DFT results

[HSE06 on r2SCAN geometries] amorphous InZnO_x (In/Zn = 1/3), Zn atom (bonded to 4 O and 1 H; to 5 O without the defect; 1.80 Å from the defect) at an O vacancy holding one H (charge -1; as H on metal; the missing O was bonded to 1 In and 3 Zn; nearest metals Zn at 1.9 Å, Zn at 2.1 Å, Zn at 2.1 Å, In at 2.2 Å and Zn at 3.1 Å) (remark: such values missed their lab check; a learned potential made the glass; it may ionize in a larger cell; metals trap two of the electrons, and in HSE06 such forms are almost never as stable as charge +1): ⁶⁷Zn C_Q = -12.4 MHz
[HSE06 on r2SCAN geometries] amorphous indium gallium zinc oxide with an atomic ratio of In:Ga:Zn = 2:3:1, Zn atom (bonded to 4 O; 3.44 Å from the defect) at an O vacancy holding two H (charge 0; as two H on metals; the missing O was bonded to 2 In and 1 Ga; nearest metals Ga at 1.8 Å, In at 2.1 Å, In at 2.5 Å, Ga at 3.0 Å and Zn at 3.0 Å) (remark: such values missed their lab check; a learned potential made the glass): ⁶⁷Zn C_Q = 6.9 MHz
[HSE06 on r2SCAN geometries] amorphous indium gallium zinc oxide with an atomic ratio of In:Ga:Zn = 3:2:1, Zn atom (neighbours O at 1.88, 1.92, 2.12 and 2.16 Å; nearest metal Ga at 3.04 Å; 2.79 Å from the defect) at interstitial H (charge +1; as a hydroxyl; nearest metals In at 2.5 Å, Zn at 2.5 Å, Zn at 2.8 Å, In at 2.9 Å and In at 3.0 Å) (remark: such values missed their lab check; a learned potential made the glass): ⁶⁷Zn C_Q = 53.7 MHz, ηQ = 0.68
[HSE06 on r2SCAN geometries] amorphous GaZnO_x (Ga/Zn = 1/1), Zn atom (bonded to 4 O; 3.23 Å from the defect) at an O vacancy (charge 0; the missing O was bonded to 2 Ga and 1 Zn; nearest metals Ga at 1.4 Å, Zn at 1.8 Å, Ga at 2.0 Å, Zn at 3.1 Å and Zn at 3.2 Å) (remark: such values missed their lab check; a learned potential made the glass): ⁶⁷Zn C_Q = -21.0 MHz
[HSE06 on r2SCAN geometries] amorphous GaZnO_x (Ga/Zn = 2/1), Zn atom (with a share of the trapped electrons; neighbours O at 1.98, 2.06 and 2.22 Å; nearest metal Ga at 2.49 Å; 3.62 Å from the defect) at an O vacancy holding one H (charge -1; as H on metal; the missing O was bonded to 2 Ga and 1 Zn; nearest metals Ga at 1.7 Å, Zn at 2.0 Å, Ga at 2.5 Å, Zn at 3.0 Å and Ga at 3.1 Å) (remark: such values missed their lab check; a learned potential made the glass; metals trap two of the electrons): ⁶⁷Zn C_Q = 22.7 MHz, ηQ = 0.88
[HSE06 on r2SCAN geometries] amorphous In-Ga-Zn oxide (In:Ga:Zn = 2:1:3), Zn atom (bonded to 4 O at 1.97 to 2.11 Å), defect-free, quenched sample 3 (remark: such values missed their lab check; a learned potential made the glass): ⁶⁷Zn C_Q = 22.3 MHz
[LAK on r2SCAN geometries] amorphous InZnO_x (In/Zn = 1/2), Zn atom (bonded to 4 O; 2.92 Å from the defect) at an O vacancy (charge +2; the missing O was bonded to 1 In and 3 Zn; nearest metals Zn at 2.1 Å, Zn at 2.3 Å, In at 2.6 Å, Zn at 2.9 Å and Zn at 2.9 Å) (remark: such values missed their lab check; a learned potential made the glass): ⁶⁷Zn C_Q = 23.8 MHz
[r²SCAN] amorphous In-Ga-Zn oxide (In:Ga:Zn = 1:2:1), Zn atom (bonded to 4 O; 2.33 Å from the defect) at interstitial H (charge -1; as a hydroxyl; nearest metals Zn at 2.3 Å, Zn at 2.4 Å, Ga at 2.6 Å, Zn at 2.8 Å and Ga at 3.1 Å) (remark: such values missed their lab check; a learned potential made the glass; metals trap two of the electrons, and in HSE06 such forms are almost never as stable as charge +1): ⁶⁷Zn C_Q = 27.3 MHz, ηQ = 0.41
[r²SCAN] amorphous In-Zn oxide (In:Zn = 1:5), Zn atom (neighbours O at 1.90, 1.90 and 1.91 Å; nearest metal Zn at 2.74 Å; 2.08 Å from the defect) at an O vacancy (charge +2; the missing O was bonded to 4 Zn; nearest metals Zn at 2.0 Å, Zn at 2.1 Å, Zn at 2.3 Å, Zn at 2.5 Å and Zn at 3.3 Å) (remark: such values missed their lab check; a learned potential made the glass; includes a lasting rearrangement of the glass): ⁶⁷Zn C_Q = 52.0 MHz, ηQ = 0.07
[LAK on r2SCAN geometries] amorphous GaZnO_x (Ga/Zn = 1/5), Zn atom (neighbours O at 1.87, 1.93 and 1.96 Å; nearest metal Zn at 2.72 Å; 2.69 Å from the defect) at an O vacancy (charge +2; the missing O was bonded to 4 Zn; nearest metals Zn at 2.1 Å, Zn at 2.6 Å, Zn at 2.7 Å, Zn at 2.8 Å and Zn at 3.4 Å) (remark: such values missed their lab check; a learned potential made the glass): ⁶⁷Zn C_Q = 50.4 MHz, ηQ = 0.51
[r²SCAN] amorphous indium gallium zinc oxide with an atomic ratio of In:Ga:Zn = 1:1:2, Zn atom (bonded to 4 O; 2.49 Å from the defect) at an O vacancy holding two H (charge 0; as two H on metals; the missing O was bonded to 1 In, 1 Ga and 2 Zn; nearest metals In at 2.1 Å, Zn at 2.1 Å, Zn at 2.1 Å, Ga at 2.5 Å and Zn at 3.4 Å) (remark: such values missed their lab check; a learned potential made the glass): ⁶⁷Zn C_Q = -16.6 MHz, ηQ = 0.54
[HSE06 on r2SCAN geometries] amorphous indium gallium zinc oxide with an atomic ratio of In:Ga:Zn = 5:1:6, Zn atom (bonded to 4 O at 1.98 to 2.00 Å), defect-free quenched configuration #7 (remark: such values missed their lab check; a learned potential made the glass): ⁶⁷Zn C_Q = -13.5 MHz